Calculated properties

wurtzite CdS [P6₃mc], structure from r2SCAN with the rVV10 vdW correction by r2SCAN0 → theoretical E_gap 3.1 eV [expt.: band gap 2.42 eV (bulk)]